DFT results

ordered Mg0.5Zn0.5O in Cm, #8, +2.4% uniaxial strain along [010], other dimensions held by PBEsol (remark: doubtful) => hole mass (harmonic mean over directions) 0.880 m_e
Al1 Ga1 In2 O6 in Cm, #8 by PBEsol (remark: doubtful) => hole mass (harmonic mean over directions) 0.777 m_e
anti-Ruddlesden-Popper Sr4Sb2O in I4/mmm, #139, +6.75% shear strain between [100] and [001] by HSE06@PBE => calculated band gap 1.5 eV
HfN in P63/mmc, at 5 GPa, started as P63/mmc by PBEsol => density of states within about 0.2 eV of the Fermi level 0.249 states/eV per atom
Mo1 O2 in Fm-3m, #225 by rev-vdW-DF2 => largest spin moment on one atom 1.783 μB, energy relative to the Fd-3m structure -127.2 meV/atom
ordered Si0.5Ge0.5O2 in P6_3mc, #186 by PBEsol (remark: doubtful) => lattice constant a 5.475 Å, lattice constant c 8.935 Å, mean distance from the Ge site to its 4 nearest neighbours 1.733 Å
Hf3 Nb1 O8 in Amm2, #38, +1.5% biaxial strain in the (001) plane by PBE => longest distance from O to its first shell of neighbours 2.101 Å, strain normal to the (001) plane -0.678 %
Au3 Ir1 Pd2 in C2/m, #12, -0.8% biaxial strain in the (100) plane by PBEsol => longest distance from Au to its first shell of neighbours 2.865 Å, strain normal to the (100) plane 0.975 %